DFT results

When ScInAlGaN4 (Imma) is calculated with DFT (r2SCAN) (remark: doubtful: it includes the strain energy of another functional's geometry), the E_mix (ref. ScInAl2N4 and ScInGa2N4, both Imma) is 1.838 meV atom⁻¹.